Calculated properties

At the DFT-r2SCAN level, Pb$_{2}$NiWO$_{6}$ (lead nickel tungstate) (Fm$\bar{3}$m) (-1% uniaxial deformation along [001]) shows an effective mass of electrons of 2.15 m_e.